Computed values

Within rSCAN, a two-dimensional crystal of MnBi2Te4 (bilayer, 180° twist, Te on top of Bi) is found to have a largest local magnetic moment (spin contribution) of 4.330 Bohr magnetons.